Calculated properties

amorphous Al2O3 film surface with an areal OH density of 7.2/nm², reaction O-H* + GaCl3 → O-GaCl2* + HCl, at a gas pressure of 10 Pa, in a 1.11 nm² simulation cell; transition-state theory on ωB97M-V//r2SCAN+rVV10 (remark: r2SCAN+rVV10 missed its lab check on sticking probabilities; includes a surface proton's move; one patch of a glass that a learned potential made; other bonds change too; the saddle covers only part of the step; the slab has a lower form; with estimated vibrations); log10 of the net rate per site in s⁻¹, ignoring competing reactions (150 °C) -4.6; log10 of the net rate per site in s⁻¹, ignoring competing reactions (250 °C) -1.5; log10 of the net rate per site in s⁻¹, ignoring competing reactions (350 °C) 0.7; log10 of the net rate per site in s⁻¹, ignoring competing reactions (450 °C) 2.2
NH2/NH-terminated amorphous Si3N4 (4.3 NH2/nm², 4.3 NH/nm²), reaction MoOF4 → MoOF3* + F* at a full inhibitor layer of acetylacetone (enol) (bound by Hacac + NH2* → C5H7O2* + NH3; 3.4 per nm²), less one molecule per cell,, at a gas pressure of 10 Pa, in a 1.16 nm² simulation cell; transition-state theory on HSE06-D3(BJ)//r2SCAN+rVV10 (remark: not checked against measurements; an unconfirmed saddle; its edge-sharing tetrahedra may be unusually reactive; one patch of a glass that a learned potential made; other bonds change too; the slab has a lower form; with estimated vibrations); log10 of the net rate per site in s⁻¹, ignoring competing reactions (250 °C) -12.1; log10 of the net rate per site in s⁻¹, ignoring competing reactions (400 °C) -9.9; log10 of the net rate per site in s⁻¹, ignoring competing reactions (550 °C) -8.5
a-InGaZnO4 model prepared by cooling at 3 K/ps, In atom (bonded to 5 O at 2.02 to 2.26 Å) (the higher in coupling of 2 such), pristine structure from quench run 5; LAK on r2SCAN geometries (remark: such values missed their lab check, which had only other elements; a learned potential made the glass; the sign means little, as η is near 1); quadrupole coupling C_Q of ¹¹⁵In 192 MHz
reaction 3/4 WSi2(s) + WF6(g) → 7/4 W(s) + 3/2 SiF4(g); rev-vdW-DF2 (remark: this method missed its lab check, putting depositions too far uphill); electronic reaction energy -3.95 eV; reaction free energy with each gas at 1 bar (200 °C) -4.28 eV; reaction free energy with each gas at 1 bar (300 °C) -4.35 eV; reaction free energy with each gas at 1 bar (400 °C) -4.42 eV